| Compound | Symmetry | Theory | Remark | Energy of mixing from BaAlGeH and BaAlSiH in the P3m1 structure [meV/atom] |
|---|---|---|---|---|
| Al3Ba3SiGe2H3 | R3, No. 146 | r2SCAN+D3(BJ) | doubtful: it includes the strain energy of another functional's geometry | -0.142 |